Simulation summary

When Cu2NiTe3 (space group P21/m) is calculated with r2SCAN+rVV10, the Bader partial charge averaged over Cu sites is 0.21 e, the Bader partial charge averaged over Ni sites is -0.03 e and the Bader partial charge averaged over Te sites is -0.13 e.

When Y2Cu3Al (space group P63/mmc) is calculated with r2SCAN, the Bader partial charge averaged over Y sites is 1.48 e, the Bader partial charge averaged over Cu sites is -1.06 e and the Bader partial charge averaged over Al sites is 0.22 e.

When Sc6PS3 (space group P21/m) is calculated with r2SCAN, the Bader partial charge averaged over Sc sites is 1.26 e, the Bader partial charge averaged over P sites is -2.15 e and the Bader partial charge averaged over S sites is -1.81 e.

When Ti5Si (space group P-62m) is calculated with r2SCAN, the Bader partial charge averaged over Ti sites is 0.39 e and the Bader partial charge averaged over Si sites is -1.96 e.

When K6TeBr4 (space group Cmcm) is calculated with r2SCAN+rVV10, the Bader partial charge averaged over K sites is 0.82 e, the Bader partial charge averaged over Te sites is -1.52 e and the Bader partial charge averaged over Br sites is -0.85 e.

When K5U2Cl12 (space group C2/m) is calculated with r2SCAN+U, the Bader partial charge averaged over K sites is 0.87 e, the Bader partial charge averaged over U sites is 2.34 e and the Bader partial charge averaged over Cl sites is -0.75 e.

We ran r2SCAN on Mo2PdPt3 (space group Pmm2) and found that its Bader partial charge averaged over Mo sites is 1.04 e, its Bader partial charge averaged over Pd sites is -0.30 e and its Bader partial charge averaged over Pt sites is -0.59 e.

When C10H14O5 (space group P-1) is calculated with r2SCAN+rVV10, the Bader partial charge averaged over C sites is 0.49 e, the Bader partial charge averaged over H sites is 0.07 e and the Bader partial charge averaged over O sites is -1.18 e.